Crystal & Symmetry & System & Method & Remark & Highest optical phonon frequency at Γ [1/cm] \\
\hline
BaIn2O2 & I41/amd & cell parameters taken from BaAu2O2 & r²SCAN & without LO-TO splitting & 459 \\
HfZr4Cu & P4/mmm & cell parameters taken from HfZr4Ag & r²SCAN & without LO-TO splitting & 164 \\
ordered EuPd2As0.5P1.5 & Amm2 & - & PET-OMat-S (machine-learned potential) & without LO-TO splitting & 377 \\
Ga2AlPAs2 & P3m1 & - & r²SCAN & without LO-TO splitting & 416 \\
SiSSe & I212121 & - & GGA-PBEsol & without LO-TO splitting & 526 \\
Mg4Bi2AsPO12 & Amm2 & - & r²SCAN & without LO-TO splitting & 1109 \\
Ge7Si3 & Imm2 & - & PET-MAD-S 1.6 (machine-learned potential) & without LO-TO splitting & 398 \\
Hf2TiSi6 & C222 & - & GGA-PBEsol & without LO-TO splitting & 373 \\
ordered In0.25Ga0.75Sb0.75As0.25 & Pmm2 & ε_[100] = +1.5%, uniaxial & GGA-PBEsol & without LO-TO splitting & 232 \\
ZrPdGa & P-6m2 & - & HSE & without LO-TO splitting & 223 \\
ZrCuIn & P63mc & on the lattice of ZrAuIn & SevenNet-l3i5 (machine-learned potential) & without LO-TO splitting & 160 \\
Ir4PdPt3 & I4/mmm & - & r²SCAN & without LO-TO splitting & 222 \\